crystal & space group & method & result & measured \\
\hline
hexagonal KLiSO$_4$ & - & DFT-r2SCAN & crystallographic density D$_x$ 2.40 g/cm³; ΔE vs. competing phases -7 meV/atom; energy of cohesion 4.44 eV per atom & density 2.393 g/cm³ \\
Ba3Ca2Au2Te2 & R-3m & DFT-PBEsol & net spin moment 0.0 μB per atom & - \\